compound; symmetry; functional; remark; energy relative to the composition-weighted average of RbIn2ClBr2 and RbIn2IBr2 in their I4/mmm forms [meV per atom]
In4Rb2IClBr4; No. 65; LDA; doubtful: the cell and its end members may not have kept one structure; 8.813